Calculations on Sr₂CuZn in Amm2, #38 with PET-MAD-S 1.6 (machine-learned potential) yield a lowest optical phonon at the zone centre (negative if imaginary) of 87.70 cm⁻¹.

With DFT-r2SCAN, we obtain for LuBiO₃ in R-3, #148 (under 2 GPa) a lowest optical phonon at the zone centre (negative if imaginary) of 103.2 cm⁻¹, a mean electronic relative permittivity of 5.138, a long-wavelength refractive index (mean over directions) of 2.267 and a birefringence (extraordinary less ordinary index) of -0.053.

Calculations on WSn₃S₆Te₂ in P3m1, #156 with rVV10 yield a lowest optical phonon at the zone centre (negative if imaginary) of -86.52 cm⁻¹.

Calculations on La₆InAgZn₄ in I4/mmm, #139 (+2.4% uniaxial deformation along [001], cell otherwise fixed) with DFT-PBEsol yield a lowest optical phonon at the zone centre (negative if imaginary) of 27.95 cm⁻¹.